1. ordered Hf$_{0.25}$Zr$_{0.75}$Co in Pmmm, No. 47: DFT-r2SCAN C44 75.5 GPa, C55 68.8 GPa, C66 69.2 GPa
2. Pd$_{3}$Te in I$\bar{4}$, No. 82: DFT-r2SCAN C16 1.6 GPa
3. SrV$_{4}$O$_{10}$ in Cm, No. 8: r2SCAN+U C44 51.9 GPa, C55 35.4 GPa, C66 56.4 GPa, C15 0.5 GPa, C25 -3.4 GPa, C35 6.9 GPa
4. TiFeCoSi in F$\bar{4}$3m, No. 216: DFT-r2SCAN C11 360 GPa, C12 135 GPa, C44 139 GPa